According to ωB97X-D3(BJ), gaseous As(OEt)⁺ (doublet, cation of: ethoxoarsenic) has an internuclear separation R(As–O) of 1.661 angstrom.
According to ωB97X-D3(BJ), gaseous AsO2H (name: hydridodioxoarsenic) has an As(center)–O(ligand) distance of 1.600 angstrom, an internuclear separation R(As–H) of 1.510 angstrom, a H–As–O interatomic angle of 114 deg and an angle O-As-O of 133 deg.
According to ωB97X-D3(BJ), gaseous AsOCl3⁺ (doublet, cation of: trichlorooxoarsenic) has an internuclear separation R(As–O) of 1.738 angstrom, an As(center)–Cl(ligand) distance of 2.051 angstrom, a narrowest Cl–As–Cl angle of 110 deg, a largest angle subtended at As by two Cl atoms of 112 deg, a Cl-As-O bond angle (min.) of 102 deg and a largest ∠Cl–As–O of 110 deg.
According to ωB97X-D3(BJ), gaseous AsOBr2⁺ (singlet, rearranged, cation of: dibromooxoarsenic) has an internuclear separation R(As–O) of 1.698 angstrom and a minimum interatomic separation between As and Br of 2.208 angstrom.
According to ωB97X-D3(BJ), gaseous AsO2⁺ (singlet, cation of: arsenic dioxide) has an As(center)–O(ligand) distance of 1.710 angstrom and an angle O-As-O of 54 deg.
According to B3LYP-D4/C-PCM, the second transition state in the aqueous cleavage of the As-O bond of As(OH)2-OAs(OH)2 (a cluster model of the native oxide of a III-V compound of As) by F⁻ (3 further explicit waters, etchant at 1 mol/L, associative path; at this point: As-O breaks) has an As–O distance to the leaving group of 3.267 angstrom and an imaginary frequency (absolute value) of 59 cm⁻¹.
According to ωB97X-D3(BJ), gaseous AsOI2 (name: diiodooxoarsenic) has an internuclear separation R(As–O) of 1.622 angstrom, an As(center)–I(ligand) distance of 2.519 angstrom, an angle I-As-I of 105 deg and an I–As–O interatomic angle of 112 deg.
At the ωB97X-D3(BJ) level, gaseous As(OH)⁺ (doublet, cation of: hydroxoarsenic) shows an internuclear separation R(As–O) of 1.678 angstrom.